First-principles data

According to PBEsol, P substituting for As (site 7 of 8) in InAl3B4As8 (Cm) (1 in 24) (remark: doubtful: it relaxed to a cell whose proportions differ from the given one's by over 8%) has a DOS within ~0.4 eV of EF of 0.113 states/eV per atom. At the r²SCAN+D3(BJ) level, Sn6Ge5Si (P3m1) shows a DOS within ~0.4 eV of EF of 0.137 states/eV per atom. At the PBEsol level, Ba5Sr3Ca2Zn2 (Imm2, orthorhombic) shows a DOS within ~0.4 eV of EF of 1.292 states/eV per atom, a G_VRH of 9.20 GPa, a VRH-averaged elastic modulus E of 22.72 GPa, a maximum phonon frequency at Γ (simulation cell) of 126.6 cm-1, a mixing enthalpy with respect to P4/mmm Ba4CaZn and P4/mmm Sr4CaZn of -2.447 meV/atom and a Poisson's ratio from the Hill-averaged bulk and shear moduli of 0.235. At the LDA level, Zr2TaVGe2 (Immm) shows a DOS within ~0.4 eV of EF of 0.567 states/eV per atom. According to r2SCAN, Cr2TiW2N5 (P3m1) has a DOS within ~0.4 eV of EF of 0.615 states/eV per atom. According to r²SCAN+rVV10, Mn3ReO6 (P21/c) (remark: not the ground state; doubtful: the run may have ended in a false, metastable or unconverged electronic or spin state) has a DOS within ~0.4 eV of EF of 0.263 states/eV per atom and a degree of spin polarisation around EF of -34.10 %. At the PBEsol level, a neutral missing Sc atom (v_Sc) in Sc2SeS (P63/mmc, hexagonal) (periodic cell with 32 atoms) (remark: doubtful: the average over energy may be far from the value at the Fermi level itself, and can even change the other way) shows a DOS within ~0.4 eV of EF of 0.391 states/eV per atom. According to SOGGA, Ta2Pt2SiGe (Pm, monoclinic) has a DOS within ~0.4 eV of EF of 0.326 states/eV per atom and a mixing enthalpy with respect to P21/m TaPtGe and P21/m TaPtSi of 7.710 meV/atom. According to r²SCAN+SOC, a neutral missing Zr atom (v_Zr) (site 1 of 5) in HfZr5NbN7 (R3m, rhombohedral) (periodic cell with 42 atoms) has a DOS within ~0.4 eV of EF of 0.303 states/eV per atom. At the HSE06 level, O substituting for N (site 2 of 6) in Zr4TiNbN6 (P3m1) (1 in 24) (remark: doubtful: the cells may differ in a second way, such as a distortion that only some of them made, so their differences needn't come from the stated change) shows a DOS within ~0.4 eV of EF of 0.300 states/eV per atom. According to BEEF-vdW, a neutral missing Au atom (v_Au) in Ba4Rh2AuZn (P-6m2, hexagonal) (periodic cell with 32 atoms) has a DOS within ~0.4 eV of EF of 0.768 states/eV per atom. According to BLYP, Ba-site Cs (Cs_Ba) (next to 8 Ba, 4 Ca and 2 Sr) in Ba2SrCa (P4mm, tetragonal) (1 out of 16) has a DOS within ~0.4 eV of EF of 1.163 states/eV per atom.